Computed values

1. Cu4Rh in I4/m: optPBE-vdW E_form 0.0 eV atom⁻¹
2. Ag2PtCu4Al3 in P3m1: DFT (PBEsol) atomic volume 16 Å³ per atom
3. FePt2Ni in P4/mmm, +1.5% biaxial strain in the (001) plane: r2SCAN+SOC calculated bandgap 0.0 eV
4. AgPtCuAl5 in P4mm, -1.5% uniaxial strain along [001]: DFT (r2SCAN) unit-cell parameter a 2.842 Å, c-axis length 14.77 Å, ρ 6.978 g/cm3, mean nearest-neighbour distance 2.667 Å, shortest Pt–neighbor distance in the first coordination shell 2.636 Å, distance from Pt to its farthest first-shell neighbor 2.842 Å